DFT results

| formula | space group | case | theory | remark | volume per atom [Å^3/atom] |
|---|---|---|---|---|---|
| Tl2GeS | I-42d | - | optB88-vdW | - | 32.6 |
| MoTiCN | P2/m | - | PBEsol | - | 9.7 |
| La2N | P-3m1 | - | SevenNet-l3i5 (machine-learned potential) | doubtful: it relaxed to a cell whose proportions differ from the given one's by over 8% | 25.6 |
| Nb4Mo3Pt | Pmmm | - | MACE-MPA-0 (machine-learned potential) | - | 16.9 |
| PdAuIn2 | P4/mmm | - | r²SCAN | - | 18.7 |
| BaIrNiCu | R3m | -0.8% biaxial strain in the (0001) plane | r²SCAN | - | 20.7 |
| CuSiAsTe | R3m | - | r2SCAN+SOC | - | 23.4 |
| YIrAl4Si2 | P4/mmm | - | r2SCAN+SOC | - | 17.7 |
| CdLa2PbO6 | R3 | - | PBEsol | - | 15.2 |
| AgCo7 | P4/mmm | - | r²SCAN | - | 11.7 |
| K2CdGeSe4 | I-4 | - | PBEsol | - | 30.0 |
| Li2AlIrO4 | P2/m | - | MACE-MPA-0 (machine-learned potential) | - | 9.1 |
| Rb2GeF2Cl4 | C2/m | - | r²SCAN | - | 25.4 |
| Co3Si | Fm-3m | - | HSE06 | - | 10.9 |
| WRuIr2 | Amm2 | - | PET-OMat-S (machine-learned potential) | - | 14.6 |
| Cd3Zn2STe4 | Cm | ε_biax = -3.6% in the (010) plane | Stillinger-Weber (force field) | - | 28.4 |
| Ti8Mo2NiPt | I4/mmm | - | r²SCAN | - | 15.7 |
| Au2Ag5 | C2/m | - | PET-OMat-S (machine-learned potential) | - | 17.8 |
| Ba2TiSnO6 | Fm-3m | - | LDA | - | 12.9 |
| Cu5AuGa2 | I4/mmm | - | PET-OMAD-S (machine-learned potential) | - | 12.9 |
| Ir3Ge | I4/mcm | - | HSE06 | - | 14.1 |
| Mg2CdBN3 | P63/mmc | - | r²SCAN | - | 13.7 |
| K2TlI3 | Immm | - | r²SCAN | - | 44.4 |
| In2CO | R-3m | - | LDA | - | 14.5 |